Calculated properties

| crystal | case | method | C-H Mayer bond order (shorter additional bond between the two reactants) | C-H distance (longer additional bond between the two reactants) [Å] | C-H Mayer bond order (longer additional bond between the two reactants) | total Hirshfeld charge on the first reactant's atoms [e] |
|---|---|---|---|---|---|---|
| product complex of the gas-phase ligand exchange Mo(CH2CHCH2)Cp(CO)2 + SiH2Cl2 → MoHCp(CO)2 + SiHCl2CH2CHCH2 | singlet state | ωB97X-D3(BJ) | 0.13 | 1.93 | 0.13 | 0.17 |